amorphous InGaZnO4 of low density (5.24 g/cm³), Zn atom (bonded to 4 O; 3.37 Å from the defect) at an O vacancy (charge 0; the missing O was bonded to 1 In, 1 Ga and 1 Zn; nearest metals Ga at 1.5 Å, In at 1.9 Å, Zn at 3.0 Å, Zn at 3.4 Å and Zn at 3.7 Å) by LAK on r2SCAN geometries (remark: such values missed their lab check; a learned potential made the glass) → quadrupole coupling C_Q of ⁶⁷Zn -15.6 MHz
rutile TiO2 with 1 In for Ti and 1 V for Ti in 8 formula units, lowest arrangement found, stress-free, space group P1, the ideal rutile cell's axes a ≤ b by LDA (remark: the same calculation in PBEsol on the r2SCAN+rVV10 structure missed its lab check) → optical permittivity along a 6.80, optical permittivity along b 6.71, optical permittivity along c 7.93
gas-phase dissociative electron attachment e⁻ + SiF2(OMe) → SiF(OMe)⁻ + F by r2SCAN-D4//ωB97X-D3(BJ) (remark: not checked against measurements) → thermochemical threshold energy at 0 K 4.58 eV
magnesia (space group #225), O interstitial (O_{i}), charge +1, spin 1/2, about C2h symmetry, nucleus: Mg with 6 O at 1.94 to 2.17 Å, 1.95 Å from the atom with the most spin, mean of 4 alike by r2SCAN on HSE06 geometries → quadrupole coupling eQVzz/h of ²⁵Mg -9.14 MHz, net spin on the atom (in its Voronoi cell) -0.002 electrons
single gas-phase pair of neutral S and Cl atoms, lowest electronic state found, interaction energy divided by the bare nuclear Coulomb repulsion by scalar-relativistic r2SCAN (remark: not checked against measurements) → screening function (0.15 Å apart) 0.373, screening function (0.2 Å apart) 0.286, screening function (0.25 Å apart) 0.226, screening function (0.3 Å apart) 0.185, screening function (0.35 Å apart) 0.156, screening function (0.4 Å apart) 0.127
5-layer stack of GaS in AbbA BccB AbbA BccB AbbA stacking, sites labeled bottom to top, uppercase for anions and lowercase for cations by optB86b-vdW (remark: not checked against measurements) → theoretical band gap 1.7 eV
α-cristobalite SiO2(101) surface with 4.9 single silanol groups per nm², N atom (in a molecule with no bond to the surface; bonded to 2 C; accepting an H bond from O) of intact adsorbed 1,2,4-triazole, adsorbed at a surface density of 0.61 × 10¹⁴ per cm² by PBEsol ΔSCF on r2SCAN+rVV10 geometries (remark: its lab check passed, but had no case like this) → core-level N 1s binding energy (from the vacuum level of the adsorbate-free surface, calibrated to one measured line) 405.53 eV
elemental iron (space group #229), tensile loading in the [111] direction, uniaxial stress state by PBEsol → volume change (at 15% tensile strain) 7.7 %, volume change (at 17.5% tensile strain) 9.0 %, volume change (at 20% tensile strain) 10.3 %, volume change (at 22.5% tensile strain) 11.7 %